First-principles data

Calculations on the reaction O-[C3H9Si]* + MoO2Cl2 → O-MoOCl2(O[C3H9Si])* at a full inhibitor layer of (diethylamino)trimethylsilane (bound by SiMe3(NEt2) + H* → SiC3H9* + C4H11N; 2.8 per nm²) on OH-terminated amorphous SiO2 (4.1 OH nm⁻²) (A = 1.45 nm² per cell) with HSE06-D3(BJ)//r2SCAN+rVV10 (remark: not checked against measurements; one patch of a glass that a learned potential made; the slab has a lower form) yield a transition-state energy (relative to the separated reactants) of 0.87 eV, an activation barrier (from the adsorbed state) of 1.48 eV and a reaction energy (from the separated reactants to the adsorbed products) of -0.33 eV.